Computed values

TiFe2O6 [P312], element: Fe by r2SCAN -> maximum isomer shift difference Δδ between ⁵⁷Fe sites 0.72 mm/s, ⁵⁷Fe Mössbauer quadrupole splitting ΔEQ 0.24 mm/s
Fe2ThSi2 [I4/mmm], element: Fe by r2SCAN -> maximum isomer shift difference Δδ between ⁵⁷Fe sites 0.00 mm/s, ⁵⁷Fe Mössbauer quadrupole splitting ΔEQ 0.27 mm/s
Fe2SiO6 [P312], element: Fe by r2SCAN -> maximum isomer shift difference Δδ between ⁵⁷Fe sites 0.80 mm/s, ⁵⁷Fe Mössbauer quadrupole splitting ΔEQ 0.35 mm/s